Computed values

99Ru Mössbauer spectroscopy of CaGe2RhRu (I-4m2) was studied in r²SCAN, where its chemical isomer shift of Ru relative to ruthenium metal equals -0.49 mm/s, its Ru quadrupole coupling constant equals 0.16 mm/s, its electric field gradient V_zz at Ru equals 2.12 ×10²¹ V/m² and its EFG asymmetry parameter η at the Ru site equals 0.00.

99Ru Mössbauer spectroscopy of Al10Ru2Y (Cmcm) was studied in r²SCAN, where its chemical isomer shift of Ru relative to ruthenium metal equals -0.33 mm/s, its Ru quadrupole coupling constant equals 0.15 mm/s, its electric field gradient V_zz at Ru equals 1.90 ×10²¹ V/m² and its EFG asymmetry parameter η at the Ru site equals 0.38.

Within r²SCAN, 99Ru Mössbauer spectroscopy of C2MnRuY (I-4m2) is found to have a chemical isomer shift of Ru relative to ruthenium metal of -0.10 mm/s, a Ru quadrupole coupling constant of 0.40 mm/s, an electric field gradient V_zz at Ru of 5.20 ×10²¹ V/m² and an EFG asymmetry parameter η at the Ru site of 0.00.

99Ru Mössbauer spectroscopy of Al11LaRu (C2/m) was studied in r²SCAN, where its chemical isomer shift of Ru relative to ruthenium metal equals -0.40 mm/s, its Ru quadrupole coupling constant equals -0.07 mm/s, its electric field gradient V_zz at Ru equals -0.89 ×10²¹ V/m² and its EFG asymmetry parameter η at the Ru site equals 0.69.

Within r²SCAN, 99Ru Mössbauer spectroscopy of La5RuSn2 (Pbam) is found to have a chemical isomer shift of Ru relative to ruthenium metal of 0.29 mm/s, a Ru quadrupole coupling constant of 1.26 mm/s, an electric field gradient V_zz at Ru of 16.3 ×10²¹ V/m² and an EFG asymmetry parameter η at the Ru site of 0.38.

99Ru Mössbauer spectroscopy of InNiRuSc (Pmmm) was studied in r²SCAN, where its chemical isomer shift of Ru relative to ruthenium metal equals -0.46 mm/s, its Ru quadrupole coupling constant equals 0.54 mm/s, its electric field gradient V_zz at Ru equals 6.95 ×10²¹ V/m² and its EFG asymmetry parameter η at the Ru site equals 0.99.

Within r²SCAN, 99Ru Mössbauer spectroscopy of CoO6RuYb2 (P-1) is found to have a chemical isomer shift of Ru relative to ruthenium metal of -0.12 mm/s.

99Ru Mössbauer spectroscopy of Cr3O16RuSr8 (I422) was studied in r²SCAN, where its chemical isomer shift of Ru relative to ruthenium metal equals 0.01 mm/s, its Ru quadrupole coupling constant equals 0.22 mm/s, its electric field gradient V_zz at Ru equals 2.79 ×10²¹ V/m² and its EFG asymmetry parameter η at the Ru site equals 0.01.